DFT results

chlorine-terminated silicon (100)-(2×1) with singly capped dimer atoms and 5.1 × 10¹⁴ cm⁻² of fluorine in place of chlorine, recoil ejection of SiF from the surface, COM kick to SiF along the outward normal, 3 Si-Si bonds to slab, group's Si at depth 1.93 Å from topmost atom, A_cell = 1.18 nm², T = 0 K; r2SCAN molecular dynamics (remark: not checked against measurements); estimated final outward KE of escaped SiF following a recoil of 8.482 eV: 0.42 eV; estimated final outward KE of escaped SiF following a recoil of 9.13 eV: 1.15 eV